With DFT-PBEsol, we obtain for NbSi2C3 (space group P3m1, trigonal) a ΔEf of 0.02 eV/atom.